* SnGeTe2S2 (C2, monoclinic): HSE06 V/N 33.0 Å³/atom
* YTaN2O (Pmc2_1, orthorhombic), (010) surface plane, 10.9 Å film: HSE06 surface formation energy 1.09 J/m2
* ditantalum silicide (I4/mcm, tetragonal), lutetium substituting for tantalum (LuTa), 1 in 16: HISS electronic density of states near the Fermi level (within about 0.4 eV) 0.404 states/eV per atom
* Li2CaI4 (C2/m, monoclinic), (110) surface plane, 17.3 Å film: HSE06 calculated band gap 4.96 eV
* Cs3Bi3S3TeSe2 (Cm, monoclinic): PBEsol transverse acoustic velocity vT in polycrystalline form 1.780 km s⁻¹, elastic-constant Debye temperature TD 185.1 K
* In4Sn4BiSb3 (P-43m, cubic): r²SCAN (remark: doubtful) electronic density of states near the Fermi level (within about 0.4 eV) 0.334 states/eV per atom
* Y4In5Se3 (C2/m, monoclinic): BLYP (remark: doubtful: it includes the strain energy of another functional's geometry) E_form -0.85 eV/atom
* HfTaNb (I4mm), (100) surface, 5.0 Å film: PBEsol (remark: doubtful) electronic density of states near the Fermi level (within about 0.2 eV) 1.038 states/eV per atom